First-principles data

Task: estimate the DFT-LDA result for the (100) surface of NiFe (C2/m) (4.1 Å film).
Answer: net magnetic moment 1.78 μB per atom

Task: estimate the HSE06 hybrid DFT result for a nanosheet of FeCdBr4 (#12) (1L).
Answer: net magnetic moment 0.67 μB per atom

Q: What does DFT-LDA give for CrCuSe2 (#160)?
A: The net magnetic moment is 0.73 μB per atom.

Task: estimate the DFT-LDA result for a (010) film of Fe3Co (about 8 Å thick ({110} on the underlying cubic axes), with Mn for the outermost Co).
Answer: net magnetic moment 2.47 μB per atom

Q: What does r2SCAN+rVV10 give for a nanosheet of H2NiO2 (#164) (4-layer stack)?
A: The net magnetic moment is 0.40 μB per atom.

Task: estimate the PBE+D3(BJ) result for a sheet of VSnSe4 (P2/m) (2 layers).
Answer: net magnetic moment 0.14 μB per atom

Q: What does r2SCAN meta-GGA give for FeB (#141)?
A: The net magnetic moment is 0.77 μB per atom.
Experimentally, FeB (FeB type, Pnma) has a saturation moment per atom of 0.56 μB (bulk magnetic measurements).

Task: estimate the RPBE result for the (110) surface of CrAu4 (I4/m) (9.2 Å film).
Answer: net magnetic moment 0.84 μB per atom